DFT results

Measurements on Ge3N4 (rhombohedral, R-3) find a density of 5.25 g/cm³ (pycnometry). Calculations on beta-Ge3N4 with HSE yield a computed smallest direct gap of 3.74 eV, a computed band-gap energy (incl. SOC) of 3.74 eV, a calculated density of 5.29 g/cc and a formation energy with respect to competing phases of -87 meV per atom.